Within DFT-r2SCAN, orthorhombic Lu-Ni-Ru compound LuNiRu(013) surface (Imma, No. 74) (nonmagnetic calculation) is found to have a surface energy of 2.07 J/m².
orthorhombic lead hexafluorozirconate(110) surface (Cmme, No. 67) was studied in DFT-r2SCAN, where its surface energy equals 0.39 J/m².
Within DFT-r2SCAN, the (1-10) surface of Sr8Zr7WO24 (P-1) is found to have a surface energy of 1.33 J/m².
Within DFT-r2SCAN, triclinic Ta7Nb8C16Bi(10-3) surface (P-1, No. 2) is found to have a surface energy of 1.34 J/m².
Within DFT-r2SCAN, cubic Mg-Ag-Al compound Mg2AgAl(111) surface (Fm-3m, No. 225) is found to have a surface energy of 0.80 J/m².
monoclinic Cd2Sn2SbAs3(001) surface (C2, No. 5) was studied in r2SCAN+rVV10, where its surface energy equals 0.65 J/m².
Within r2SCAN+rVV10, orthorhombic GeTe3(001) surface (Pmm2, No. 25) is found to have a surface energy of 0.31 J/m².
The (110) surface of cubic TiTa3N4 (titanium tantalum nitride) (Pm-3m, No. 221) was studied in DFT-r2SCAN (remark: perhaps lowered by a distortion), where its surface energy equals 1.83 J/m².